bare silicon (001) wafer surface, 2×1 reconstructed, reaction SiH4(g) → SiH3* + H* (dissociative adsorption) at the two atoms of one dimer (bare Si and bare Si), periodic surface cell, 2.36 nm²; transition-state theory on RPBE//r2SCAN+rVV10 (remark: r2SCAN+rVV10 missed its lab check on barriers); log10 of the number of barrier crossings per second per free site from the gas at 1 Torr, 400 °C 0.2; log10 of the number of barrier crossings per second per free site from the gas at 1 Torr, 600 °C 0.9; log10 of the number of barrier crossings per second per free site from the gas at 1 Torr, 800 °C 1.3; log10 of the number of barrier crossings per second per free site from the gas at 1 Torr, 1000 °C 1.7
amorphous SiO2 with 4.1 OH per nm², etch step (*O)3Si(OH) + HCl(g) → (*O)2SiCl(OH) + *OH (HCl breaking the Si-O back bond), at a site where one Si atom starts bonded to O at 1.59, O at 1.61, O at 1.64, O at 1.65 Å, 1.45 nm² cell; transition-state theory on r2SCAN+rVV10 (remark: this method missed its lab check on barriers; one patch of a glass that a learned potential made; one site of one small amorphous model; the surface is metastable, as it has a lower form); common logarithm of the reaction frequency per free site in s⁻¹ at 25 °C, gas supplied at 1 Torr -11.7; common logarithm of the reaction frequency per free site in s⁻¹ at 250 °C, gas supplied at 1 Torr -5.8; common logarithm of the reaction frequency per free site in s⁻¹ at 600 °C, gas supplied at 1 Torr -2.6; log10(k/s⁻¹) from the adsorbed state at 25 °C -9.8; log10(k/s⁻¹) from the adsorbed state at 250 °C -0.4; log10(k/s⁻¹) from the adsorbed state at 600 °C 4.6
hydrogen-covered Si(001) with a (2×1) reconstruction, reaction SnCl2(g) + H* → SnHCl2* (insertion in a surface bond) at a surface Ge atom next to Ge, slab area 2.36 nm² per cell; transition-state theory on r2SCAN+rVV10 (remark: not checked against measurements); log10 of the number of barrier crossings per second per free site from the gas at 1 Torr and 400 °C -4.4; log10 of the number of barrier crossings per second per free site from the gas at 1 Torr and 600 °C -3.0; log10 of the number of barrier crossings per second per free site from the gas at 1 Torr and 800 °C -2.0; log10 of the number of barrier crossings per second per free site from the gas at 1 Torr and 1000 °C -1.4; log10(k/s⁻¹) from the adsorbed state at 400 °C 2.7; log10(k/s⁻¹) from the adsorbed state at 600 °C 5.1